rMS-RPBEl predicts that a (1 0 0) slab of Ge (germanium) (P4$_3$2$_1$2, no. 96) (d$_{slab}$ = 8.9 Å, hydrogen termination) has an ionization energy of 4.9 eV.
LDA predicts that a (1 1 0) slab of K$_2$Pd$_2$CoS$_4$ (Fmmm, no. 69) (10.5 Å slab) (remark: doubtful: it includes the strain energy of another functional's geometry) has a surface energy of 0.9 J/m2.